According to DFT (r2SCAN), the (010) surface of Ba2Ta2O7 in Cmcm has a H$_{2}$O adsorption energy of -0.71 eV.
At the DFT (r2SCAN) level, a (10$\bar{1}$0) slab of Sc$_{2}$Sn$_{3}$O$_{9}$ in P6$_{3}$/mcm (remark: with the H2O split) shows a H$_{2}$O adsorption energy of -1.45 eV.
At the DFT (r2SCAN) level, the (110) surface of Sr2La2O5 in Cmce (remark: with the H2O split) shows a H$_{2}$O adsorption energy of -2.39 eV.